AlN(10-10), with one OH on each top Al and one H on each top N, etch step *NH + HBr(g) → Br (held as an anion, near the surface but with no covalent bond to it) + *NH-H (HBr splitting its H-Br bond), 0.93 nm² cell
functional: r²SCAN+rVV10
remark: other bonds change too; the surface is metastable, as it has a lower form
zero-point energy correction to the reaction energy relative to the separated reactants: 0.12 eV